Simulation summary

According to HSE06 on r2SCAN geometries, an O atom (bonded to 2 In, 1 Ga and 1 Zn; 3.19 Å from the defect) at an O vacancy holding one H (charge +1; as H on metal; the missing O was bonded to 3 In and 1 Ga; nearest metals In at 2.1 Å, In at 2.2 Å, Ga at 2.3 Å, In at 2.3 Å and Ga at 3.3 Å) in amorphous InGaZnO4 (remark: such values missed their lab check; a learned potential made the glass) has a nuclear quadrupole coupling constant C_Q of ¹⁷O of -1.75 MHz.